Relaxed structures from a DFT study of these cases:
- the reaction Sc* + F* + Htfac(g) → Sc(tfac)* + HF(g) (tfac = trifluoroacetylacetonate) at a top Sc atom (originally bonded to 5 F) on ScF3(100) at its fivefold site
- the reaction Sc(tfac)* + 2 F* → Sc vacancy + ScF2(tfac)(g) (tfac = trifluoroacetylacetonate) at a top Sc atom (originally bonded to 5 F) on ScF3(100) at its fivefold site
- the reaction Sc* + 3 F* → Sc vacancy + ScF3(g) at a top Sc atom (originally bonded to 5 F) on ScF3(100) at its fivefold site
- the reaction Sc* + 3 F* + Htfac(g) → Sc vacancy + ScF2(tfac)(g) + HF(g) (tfac = trifluoroacetylacetonate) at a top Sc atom (originally bonded to 5 F) on ScF3(100) at its fivefold site
- the etch reaction ScF3(s) + Htfac(g) → ScF2(tfac)(g) + HF(g) (tfac = trifluoroacetylacetonate) of bulk ScF3 (Pm-3m)
- a top Sc atom (originally bonded to 5 F) carrying 1 tfac (the surface has 1 F fewer; tfac = trifluoroacetylacetonate) on ScF3(100) at its fivefold site

They can include metastable forms and reference structures, such as a clean host or a free molecule. Learned potentials proposed many of the starting structures, and made any amorphous part.

A slab (C5F92H4O2Sc30), relaxed in r2SCAN+rVV10 with the first 35 atoms held:
133
Lattice="12.7155 0 0 0 12.7155 0 0 0 32.5" pbc="T T F"
F 8.837 1.39 6.002
F 1.21 3.934 6.002
F 6.298 6.477 6
F 11.379 9.02 6.001
F 3.749 11.561 6.002
Sc 8.912 1.263 7.825
Sc 1.282 3.806 7.824
Sc 6.368 6.349 7.822
Sc 11.455 8.892 7.823
Sc 3.825 11.435 7.824
F 10.866 0.598 7.906
F 0.639 1.844 7.917
F 3.237 3.141 7.907
F 5.725 4.387 7.915
F 8.323 5.684 7.906
F 10.812 6.931 7.918
F 0.694 8.227 7.903
F 3.183 9.474 7.919
F 5.78 10.771 7.904
F 8.268 12.017 7.918
F 4.487 0.663 8.087
F 6.963 1.904 8.101
F 9.573 3.205 8.089
F 12.049 4.447 8.099
F 1.943 5.748 8.091
F 4.419 6.989 8.096
F 7.029 8.292 8.088
F 9.506 9.533 8.1
F 12.117 10.835 8.087
F 1.877 12.076 8.102
Sc 0.005 0.001 8.293
Sc 5.091 2.544 8.293
Sc 10.177 5.087 8.293
Sc 2.548 7.63 8.292
Sc 7.634 10.173 8.293
F 8.952 1.144 10.003
F 1.318 3.697 9.972
F 6.421 6.203 9.966
F 11.544 8.777 9.973
F 3.916 11.315 9.987
F 12.645 0.13 10.207
F 5.041 2.695 10.204
F 10.109 5.238 10.207
F 2.457 7.772 10.209
F 7.523 10.377 10.196
Sc 1.274 3.804 11.925
Sc 6.363 6.354 11.914
F 6.974 8.275 11.864
Sc 11.449 8.889 11.924
F 9.529 9.519 11.909
Sc 3.824 11.437 11.947
F 1.905 12.054 11.941
F 4.453 0.641 11.999
Sc 8.914 1.261 11.986
F 6.98 1.882 12.042
F 9.529 3.196 11.967
F 12.072 4.428 12.027
F 1.886 5.731 11.991
F 4.439 6.964 11.986
F 12.08 10.8 12.025
F 3.182 3.197 12.136
F 10.828 0.627 12.196
F 0.663 1.901 12.211
F 5.753 4.456 12.227
F 8.266 5.747 12.216
F 10.833 6.987 12.184
F 3.209 9.524 12.211
Sc 7.636 10.154 12.217
Sc 5.091 2.542 12.257
Sc 10.173 5.075 12.27
Sc 2.546 7.619 12.269
F 0.635 8.278 12.251
F 5.73 10.809 12.274
F 8.287 12.053 12.263
Sc 0.017 12.701 12.27
F 8.915 1.469 13.996
F 1.264 3.941 14.002
F 6.31 6.599 13.985
F 11.275 9.013 14.001
F 3.671 11.61 14
F 7.747 9.731 14.15
F 5.001 2.508 14.21
F 10.248 5.021 14.231
F 2.625 7.466 14.224
F 0.147 12.558 14.22
F 8.326 11.987 15.55
F 5.723 10.753 15.811
Sc 1.282 3.812 15.918
Sc 6.371 6.403 15.894
Sc 11.432 8.881 15.909
Sc 3.829 11.446 15.927
F 10.819 0.571 15.998
Sc 8.914 1.192 15.981
F 7.004 1.875 16.028
F 3.214 9.551 16.043
F 0.678 1.931 16.112
F 5.748 4.528 16.102
F 8.231 5.751 16.107
F 0.587 8.235 16.065
Sc 7.662 10.19 16.134
F 4.486 0.59 16.229
F 9.542 3.106 16.208
F 3.143 3.186 16.246
F 10.82 7.015 16.205
Sc 5.118 2.55 16.318
F 12.146 4.425 16.307
F 1.918 5.661 16.309
F 4.521 6.992 16.309
F 12.089 10.71 16.291
F 1.978 12.038 16.322
Sc 10.165 5.031 16.366
Sc 2.551 7.629 16.354
F 7.009 8.242 16.406
F 9.574 9.505 16.385
Sc 0.016 12.691 16.358
O 8.622 0.768 17.975
O 7.371 10.905 17.986
F 12.632 0.109 18.187
F 5.248 2.606 18.17
F 10.026 5.074 18.204
F 2.486 7.814 18.181
F 4.275 11.283 18.191
C 6.596 11.568 18.749
C 7.836 0.997 18.928
F 5.359 9.538 18.917
C 5.28 10.844 19.087
C 6.778 0.102 19.279
H 8.731 2.909 19.258
C 7.99 2.255 19.711
H 7.023 2.757 19.776
H 6.044 0.465 19.983
F 4.804 11.111 20.288
H 8.299 2.008 20.731

A slab (C5F92H4O2Sc30), relaxed in r2SCAN+rVV10 with the first 35 atoms held:
133
Lattice="12.7155 0 0 0 12.7155 0 0 0 32.5" pbc="T T F"
F 8.837 1.39 6.002
F 1.21 3.934 6.002
F 6.298 6.477 6
F 11.379 9.02 6.001
F 3.749 11.561 6.002
Sc 8.912 1.263 7.825
Sc 1.282 3.806 7.824
Sc 6.368 6.349 7.822
Sc 11.455 8.892 7.823
Sc 3.825 11.435 7.824
F 10.866 0.598 7.906
F 0.639 1.844 7.917
F 3.237 3.141 7.907
F 5.725 4.387 7.915
F 8.323 5.684 7.906
F 10.812 6.931 7.918
F 0.694 8.227 7.903
F 3.183 9.474 7.919
F 5.78 10.771 7.904
F 8.268 12.017 7.918
F 4.487 0.663 8.087
F 6.963 1.904 8.101
F 9.573 3.205 8.089
F 12.049 4.447 8.099
F 1.943 5.748 8.091
F 4.419 6.989 8.096
F 7.029 8.292 8.088
F 9.506 9.533 8.1
F 12.117 10.835 8.087
F 1.877 12.076 8.102
Sc 0.005 0.001 8.293
Sc 5.091 2.544 8.293
Sc 10.177 5.087 8.293
Sc 2.548 7.63 8.292
Sc 7.634 10.173 8.293
F 8.993 1.159 10.005
F 1.353 3.735 9.975
F 6.426 6.223 9.971
F 11.538 8.836 9.985
F 3.929 11.321 9.967
F 12.567 0.099 10.201
F 5 2.683 10.207
F 10.095 5.185 10.207
F 2.464 7.74 10.212
F 7.533 10.325 10.204
F 1.899 12.053 11.849
Sc 1.288 3.811 11.929
Sc 6.37 6.352 11.923
F 6.985 8.271 11.944
Sc 11.449 8.89 11.948
Sc 3.821 11.443 11.915
F 4.441 0.644 12.026
Sc 8.913 1.264 11.989
F 6.982 1.892 11.961
F 9.557 3.186 12.036
F 12.09 4.441 12.023
F 4.447 6.973 11.992
F 9.531 9.529 11.984
F 0.663 1.903 12.093
F 1.904 5.728 12.08
F 10.836 6.982 12.092
F 12.083 10.81 12.133
F 3.19 3.196 12.196
F 5.749 4.453 12.211
F 8.271 5.733 12.215
F 0.648 8.283 12.221
F 3.21 9.537 12.181
F 5.717 10.828 12.246
F 8.291 12.06 12.211
Sc 0.023 12.713 12.227
F 10.834 0.633 12.279
Sc 5.104 2.54 12.268
Sc 10.185 5.081 12.272
Sc 2.556 7.63 12.276
Sc 7.631 10.163 12.254
F 8.754 1.425 13.997
F 1.208 3.808 14.017
F 6.296 6.53 13.997
F 11.305 8.864 14.007
F 3.613 11.591 13.984
F 0.424 0 14.167
F 5.117 2.464 14.229
F 10.287 5.1 14.228
F 2.655 7.554 14.234
F 7.637 9.927 14.199
F 10.907 0.686 15.567
Sc 1.299 3.814 15.933
Sc 6.37 6.388 15.91
Sc 11.442 8.906 15.94
F 12.141 10.793 15.89
Sc 3.776 11.475 15.892
F 8.302 12.064 15.87
Sc 8.977 1.258 15.983
F 9.597 3.158 16.128
F 8.237 5.748 16.122
F 0.615 8.269 16.066
F 5.645 10.815 16.058
Sc 12.703 0.02 16.156
F 7.062 1.88 16.209
F 3.162 3.173 16.186
F 5.747 4.513 16.162
F 1.939 5.662 16.245
F 10.839 7.042 16.239
F 3.173 9.603 16.165
F 9.58 9.557 16.25
F 4.437 0.588 16.256
F 0.676 1.939 16.348
F 12.172 4.443 16.298
F 4.515 6.998 16.31
Sc 7.623 10.201 16.295
Sc 5.15 2.538 16.363
Sc 10.191 5.082 16.372
Sc 2.549 7.639 16.368
F 6.993 8.224 16.359
F 1.938 12.092 16.429
O 9.347 0.878 17.969
O 11.985 12.467 18.012
F 7.577 10.48 18.13
F 5.137 2.545 18.206
F 10.098 5.09 18.206
F 2.434 7.731 18.2
F 11.605 9.324 18.218
F 0.669 10.429 18.819
C 11.341 11.654 18.753
C 9.163 0.112 18.948
C 12.092 10.346 19.067
H 7.182 0.849 19.243
C 10.088 11.793 19.288
C 7.947 0.3 19.789
H 9.75 11.042 19.988
H 7.565 12.059 20.139
F 11.898 9.89 20.291
H 8.233 0.893 20.665

A slab (C5F92H4O2Sc30), relaxed in r2SCAN+rVV10 with the first 35 atoms held:
133
Lattice="12.7155 0 0 0 12.7155 0 0 0 32.5" pbc="T T F"
F 8.837 1.39 6.002
F 1.21 3.934 6.002
F 6.298 6.477 6
F 11.379 9.02 6.001
F 3.749 11.561 6.002
Sc 8.912 1.263 7.825
Sc 1.282 3.806 7.824
Sc 6.368 6.349 7.822
Sc 11.455 8.892 7.823
Sc 3.825 11.435 7.824
F 10.866 0.598 7.906
F 0.639 1.844 7.917
F 3.237 3.141 7.907
F 5.725 4.387 7.915
F 8.323 5.684 7.906
F 10.812 6.931 7.918
F 0.694 8.227 7.903
F 3.183 9.474 7.919
F 5.78 10.771 7.904
F 8.268 12.017 7.918
F 4.487 0.663 8.087
F 6.963 1.904 8.101
F 9.573 3.205 8.089
F 12.049 4.447 8.099
F 1.943 5.748 8.091
F 4.419 6.989 8.096
F 7.029 8.292 8.088
F 9.506 9.533 8.1
F 12.117 10.835 8.087
F 1.877 12.076 8.102
Sc 0.005 0.001 8.293
Sc 5.091 2.544 8.293
Sc 10.177 5.087 8.293
Sc 2.548 7.63 8.292
Sc 7.634 10.173 8.293
F 8.997 1.159 10.003
F 1.327 3.683 9.992
F 6.416 6.227 9.967
F 11.521 8.781 9.969
F 3.924 11.306 9.97
F 12.604 0.193 10.199
F 5.003 2.684 10.205
F 10.115 5.219 10.206
F 2.473 7.781 10.208
F 7.535 10.307 10.207
Sc 6.363 6.346 11.919
Sc 11.448 8.897 11.92
Sc 3.82 11.437 11.918
F 1.906 12.074 11.854
F 4.459 0.631 12.006
Sc 8.912 1.259 11.986
F 6.988 1.898 11.952
F 9.558 3.184 12.036
Sc 1.289 3.807 11.954
F 12.084 4.436 12.032
F 1.909 5.731 11.975
F 4.445 6.982 12.006
F 6.985 8.263 11.965
F 9.529 9.516 11.992
F 12.076 10.815 11.95
F 3.189 3.172 12.193
F 5.737 4.449 12.21
F 8.267 5.725 12.18
F 10.832 6.998 12.169
F 0.635 8.278 12.217
F 3.191 9.537 12.213
F 8.286 12.056 12.197
Sc 0.019 12.705 12.222
F 10.831 0.627 12.275
F 0.659 1.9 12.262
Sc 5.105 2.531 12.268
Sc 10.182 5.082 12.258
Sc 2.546 7.623 12.268
Sc 7.628 10.158 12.269
F 5.711 10.809 12.255
F 8.739 1.397 13.997
F 1.286 3.999 14.013
F 6.314 6.498 13.988
F 11.371 9.058 14.001
F 3.625 11.617 13.987
F 5.136 2.422 14.226
F 10.236 5.119 14.214
F 2.594 7.505 14.227
F 7.67 9.954 14.216
F 0.297 12.372 14.156
F 10.852 0.533 15.553
F 0.703 1.87 15.826
Sc 1.301 3.792 15.941
Sc 6.357 6.357 15.901
Sc 11.426 8.906 15.914
Sc 3.77 11.455 15.894
Sc 8.962 1.216 15.983
F 8.295 12.04 15.98
F 9.58 3.146 16.062
F 3.176 3.16 16.147
F 5.757 4.479 16.132
F 0.587 8.282 16.111
F 3.169 9.573 16.098
F 5.637 10.8 16.067
Sc 12.688 12.7 16.143
F 7.058 1.855 16.227
F 12.13 4.391 16.204
F 8.232 5.734 16.153
F 10.849 7.033 16.209
F 4.413 0.569 16.298
Sc 10.187 5.059 16.322
F 1.901 5.66 16.301
F 4.495 6.957 16.278
F 6.968 8.195 16.322
F 9.573 9.49 16.301
Sc 7.604 10.168 16.347
Sc 5.139 2.513 16.363
Sc 2.538 7.615 16.364
F 12.065 10.76 16.381
F 1.914 12.04 16.42
O 12.287 0.647 17.991
O 9.467 1.162 17.978
F 5.139 2.613 18.205
F 1.093 3.36 18.212
F 10.121 5.015 18.178
F 2.482 7.771 18.191
F 7.528 10.331 18.174
C 12.208 1.656 18.765
F 1.861 1.458 18.946
C 9.745 1.937 18.929
C 0.852 2.292 19.109
C 11.091 2.246 19.295
H 7.67 2.272 19.318
H 8.747 3.686 19.521
C 8.642 2.607 19.671
H 11.231 3.051 20.002
F 0.91 2.836 20.31
H 8.741 2.426 20.743

A slab (C5F92H4O2Sc30), relaxed in r2SCAN+rVV10 with the first 35 atoms held:
133
Lattice="12.7155 0 0 0 12.7155 0 0 0 32.5" pbc="T T F"
F 8.837 1.39 6.002
F 1.21 3.934 6.002
F 6.298 6.477 6
F 11.379 9.02 6.001
F 3.749 11.561 6.002
Sc 8.912 1.263 7.825
Sc 1.282 3.806 7.824
Sc 6.368 6.349 7.822
Sc 11.455 8.892 7.823
Sc 3.825 11.435 7.824
F 10.866 0.598 7.906
F 0.639 1.844 7.917
F 3.237 3.141 7.907
F 5.725 4.387 7.915
F 8.323 5.684 7.906
F 10.812 6.931 7.918
F 0.694 8.227 7.903
F 3.183 9.474 7.919
F 5.78 10.771 7.904
F 8.268 12.017 7.918
F 4.487 0.663 8.087
F 6.963 1.904 8.101
F 9.573 3.205 8.089
F 12.049 4.447 8.099
F 1.943 5.748 8.091
F 4.419 6.989 8.096
F 7.029 8.292 8.088
F 9.506 9.533 8.1
F 12.117 10.835 8.087
F 1.877 12.076 8.102
Sc 0.005 0.001 8.293
Sc 5.091 2.544 8.293
Sc 10.177 5.087 8.293
Sc 2.548 7.63 8.292
Sc 7.634 10.173 8.293
F 8.985 1.217 10.025
F 1.301 3.723 9.987
F 6.404 6.27 9.982
F 11.57 8.824 9.97
F 3.891 11.34 9.98
F 12.595 0.117 10.204
F 5.062 2.669 10.207
F 10.104 5.12 10.21
F 2.457 7.751 10.21
F 7.524 10.267 10.194
F 9.505 9.486 11.84
Sc 6.348 6.354 11.936
Sc 11.429 8.905 11.92
F 1.882 12.035 11.863
F 4.442 0.651 12.033
Sc 8.924 1.259 12.013
Sc 1.286 3.808 11.951
F 1.853 5.747 12.022
F 10.863 6.979 12.032
Sc 3.814 11.443 11.954
F 7.001 1.891 12.063
F 3.205 3.221 12.125
F 12.063 4.409 12.112
F 8.269 5.762 12.143
F 4.423 6.949 12.053
F 6.94 8.281 12.063
F 5.74 10.834 12.126
F 12.026 10.819 12.093
F 8.304 12.048 12.117
F 10.85 0.676 12.229
F 0.689 1.895 12.183
F 9.518 3.201 12.204
F 5.765 4.452 12.197
Sc 10.174 5.1 12.243
F 3.227 9.517 12.181
Sc 7.633 10.169 12.222
Sc 5.102 2.538 12.271
Sc 2.525 7.636 12.269
F 0.622 8.321 12.255
Sc 0.028 12.706 12.257
F 8.844 1.134 14.047
F 1.337 3.871 14.016
F 6.362 6.464 14.034
F 11.153 8.911 14.013
F 3.561 11.598 13.982
F 5.1 2.52 14.226
F 10.178 5.411 14.203
F 2.563 7.54 14.226
F 8.097 9.951 14.155
F 0.238 12.55 14.203
F 5.83 10.786 14.802
F 9.551 3.233 15.665
Sc 6.315 6.388 15.946
Sc 11.266 8.932 15.933
Sc 4.114 11.348 15.87
F 10.921 0.587 15.996
Sc 9.017 1.296 16.034
Sc 1.313 3.808 15.952
F 12.109 4.487 15.988
Sc 7.37 10.29 16.011
F 0.707 1.912 16.133
F 0.46 8.278 16.08
F 3.347 9.508 16.077
F 4.641 0.53 16.175
F 7.116 1.956 16.182
F 3.183 3.18 16.193
F 5.77 4.512 16.17
Sc 10.153 5.069 16.198
F 1.895 5.695 16.226
F 12.033 10.728 16.235
F 8.218 12.086 16.233
F 4.461 6.958 16.308
Sc 2.461 7.669 16.337
F 6.909 8.306 16.278
F 2.165 11.974 16.309
Sc 0.185 12.637 16.304
Sc 5.159 2.513 16.357
F 8.216 5.784 16.353
F 10.719 7.054 16.421
F 9.402 9.573 16.445
F 5.75 10.783 17.162
O 9.361 1.644 18.035
O 10.408 4.378 18.083
F 5.115 2.575 18.194
F 0.916 3.905 18.246
F 2.348 7.763 18.169
F 12.713 12.714 18.15
C 11.283 3.727 18.739
F 12.543 5.753 18.654
C 10.223 1.482 18.939
C 12.599 4.486 19.012
H 9.905 12.105 19.086
C 11.225 2.448 19.234
C 10.175 0.222 19.735
H 12.042 2.121 19.861
H 11.115 0.017 20.238
F 0.298 4.396 20.266
H 9.381 0.332 20.482

A molecule (C5F5H4O2Sc), relaxed in r2SCAN+rVV10:
17
C5F5H4O2Sc
Sc -0.529 1.625 1.984
F -2.223 1.745 2.704
F 0.769 2.731 2.687
O 0.109 -0.313 1.731
C 0.319 -0.957 0.657
C 0.799 -2.394 0.903
F -0.116 -3.066 1.612
F 1.019 -3.069 -0.233
F 1.94 -2.381 1.603
C 0.164 -0.506 -0.642
C -0.271 0.799 -0.951
C -0.418 1.224 -2.374
O -0.553 1.666 -0.066
H 0.385 -1.183 -1.451
H -1.448 1.546 -2.541
H -0.159 0.437 -3.076
H 0.214 2.097 -2.548
